Q: What does DFT-HSE06 give for Li on Al's site next to a vacancy of N in wurtzite AlN (space group P63mc) (charge 0, spin 1/2, about Cs symmetry, nucleus: Al with 4 N at 1.88 to 1.91 Å, 3.0 Å from the atom with the most spin, mean of 2 alike) (remark: the isotropic part lacks core polarization)?
A: The isotropic component of the aluminum-27 hyperfine interaction is 6.59 MHz and the ²⁷Al dipolar hyperfine coupling b (A$_∥$ = a$_{iso}$ + 2b) is 0.49 MHz.

Q: What does PBEsol on HSE06 geometries give for interstitial Ni in α-Al2O3 (space group R-3c) (charge +3, spin 1/2, about Ci symmetry, nucleus: Al with 6 O at 1.80 to 2.12 Å, 2.85 Å from the atom with the most spin, mean of 2 alike) (remark: the isotropic part lacks core polarization)?
A: The isotropic component of the aluminum-27 hyperfine interaction is -3.54 MHz and the ²⁷Al dipolar hyperfine coupling b (A$_∥$ = a$_{iso}$ + 2b) is 0.64 MHz.